Computed values

Mn2Ir (I41/amd), (118) surface by r2SCAN -> work function φ 4.60 eV
Na-In compound NaIn3 (Pnma, no. 62), (010) surface by r2SCAN -> work function φ 3.70 eV
Th3AuAsSe (010) (Imm2, no. 44) by r2SCAN+rVV10 -> work function φ 3.20 eV
Zr4IrSi4 (zirconium iridium silicide) (C2/m, no. 12), (111) surface by r2SCAN -> work function φ 3.78 eV